Simulation summary

Task: estimate the r²SCAN+rVV10 result for orthorhombic ordered Sn<sub>0.5</sub>Ge<sub>0.5</sub>O<sub>2</sub> (Cmmm, orthorhombic).
Answer: net magnetization 0.00 Bohr magnetons per atom

Q: What does r²SCAN+U+rVV10, for one domain at 0 K give for triclinic Fe<sub>7</sub>Ge<sub>5</sub>O<sub>18</sub> (P1, triclinic)?
A: The magnitude of the longitudinal piezoelectric coefficient d<sub>33</sub> along c is 1.0 pC/N.

Q: What does r2SCAN give for the orthorhombic Hf<sub>3</sub>InO (021) surface (Cmcm, orthorhombic)?
A: The vacuum work function is 4.09 eV.

Task: estimate the r²SCAN+rVV10 result for rhombohedral ordered ZnTe<sub>0.5</sub>S<sub>0.5</sub> (R3m, rhombohedral).
Answer: κ<sub>L</sub> along the highest-κ direction at 300 K (r2SCAN, BTE) 10.72 W/(m·K)

Q: What does HSE06 give for trigonal LuO<sub>6</sub>SbSn (P312, trigonal)?
A: The calculated lowest direct bandgap is 4.81 eV.

Q: What does r²SCAN+rVV10 give for hexagonal Al<sub>3</sub>C<sub>3</sub>Lu (P6<sub>3</sub>/mmc, hexagonal)?
A: The ΔE<sub>f</sub> is -0.49 eV per atom.

Q: What does r2SCAN give for cubic ordered Mg<sub>0.75</sub>Zn<sub>0.25</sub>S (P-43m, cubic)?
A: The elastic shear modulus is 24 GPa and the elastic modulus is 63 GPa.

Q: What does r2SCAN give for the weberite-type Ba<sub>2</sub>O<sub>7</sub>U<sub>2</sub> (110) surface (remark: may be polar)?
A: The surface energy σ is 0.91 J/m².

Task: estimate the derived from AMSET without the carriers' screening of phonons (r²SCAN's bands fitted to HSE06's, with spin-orbit coupling), and from the phonons' Boltzmann equation (r²SCAN+rVV10) result for arsenopyrite-type AsFeTe.
Answer: n-type zT_max at 600 K with κ<sub>lat</sub> extrapolated from 300 K 0.425

Q: What does PBEsol give for BaCaAg (P21/c)?
A: The bulk elastic modulus is 22 GPa.

Q: What does r2SCAN give for the tetragonal BaO<sub>4</sub>Pd<sub>2</sub> (211) surface (I4<sub>1</sub>/a, tetragonal)?
A: The vacuum work function is 4.56 eV.

Task: estimate the r²SCAN+DMFT at 600 K with a fixed double counting result for MgFe6Ge6 (P6/mmm).
Answer: T<sub>vis</sub> of a 10 nm metal film from DMFT 23 %, calculated paramagnetic-state gap in the dynamical mean-field theory calculation of optical properties 0.0 eV, optical spectral weight ratio SW_DMFT/SW_band (0.5 eV cutoff) 66 %, DMFT-calculated linear absorption coefficient for 5000 nm light 29.0 per μm, R(5000 nm) from DMFT 83 % and DMFT solar absorptance of a flat surface 46.5 %

Task: estimate the r2SCAN result for orthorhombic ordered HgSe<sub>0.75</sub>S<sub>0.25</sub> (Pmn2<sub>1</sub>, orthorhombic).
Answer: elastic shear modulus 13 GPa and elastic modulus 37 GPa

Q: What does r2SCAN give for the orthorhombic SbTaZr (210) surface (Pnma, orthorhombic)?
A: The surface energy σ is 1.35 J/m².

Task: estimate the AMSET without the carriers' screening of phonons (r²SCAN's bands fitted to HSE06's, with spin-orbit coupling) result for orthorhombic ordered Hg<sub>0.25</sub>Zn<sub>0.75</sub>S (Pmn2<sub>1</sub>, orthorhombic).
Answer: Fröhlich scattering fraction for electrons in the impurity-free crystal at 900 K 96 %, n-type power factor anisotropy at 900 K (AMSET, best-axis peak over worst-axis value at the same doping) 1.3, peak n-type thermoelectric power factor S²σ at 900 K along the most favorable axis, from AMSET 4.1 μW/(cm K²), σ (AMSET, n<sub>e</sub> = 10¹⁹ cm⁻³, T = 900 K) 55 S/cm and μ<sub>e</sub> (n = 10¹⁹ cm⁻³, 900 K, AMSET) 34 cm2/V·s

Task: estimate the Boltzmann equation in the hybrid HSE06 result for tetragonal ordered AgIn<sub>0.5</sub>Al<sub>0.5</sub>Se<sub>2</sub> (I-4, tetragonal) (temperature: 300).
Answer: HSE06-BTE ⟨κ<sub>l</sub>⟩ at 300 K 1.11 W/(m·K), HSE06-BTE phonon thermal conductivity at 300 K, minimised over all directions 1.09 W/(m·K), lattice thermal conductivity anisotropy ratio κ<sub>max</sub>/κ<sub>min</sub> at 300 K (BTE, HSE06) 1.04 and average phonon linewidth as a percentage of frequency at 300 K from a BTE calculation at the HSE06 level 4.13 %